compound	symmetry	system	method	remark	axial ⁹¹Zr hyperfine coupling b (A∥ = a + 2b) [MHz]
monoclinic ZrO2	P21/c	Co on Zr's site, charge -2, spin 3/2, about C1 symmetry, nucleus: Zr with 7 O at 1.97 to 2.34 Å, 3.85 Å from the atom with the most spin	DD-PBE0 on HSE06 geometries	hardly checked against measurements for such a metal; the isotropic part lacks core polarization	-0.26
ordered Hf₀.₅Zr₀.₅O₂	No. 7	vacancy–Ta defect pair (V_O–Ta_Hf), polar orthorhombic phase, Hf and Zr in alternate (001) planes, charge -2, spin 1/2, on the O site with 1 Hf and 2 Zr at a mean 2.11 Å, about C1 symmetry, nucleus: Zr with 6 O at 2.16 to 2.46 Å and 1 Ta at 2.83 Å, 2.83 Å from the atom with the most spin	DD-PBE0 on HSE06 geometries	hardly checked against measurements for such a metal; the isotropic part lacks core polarization	4.04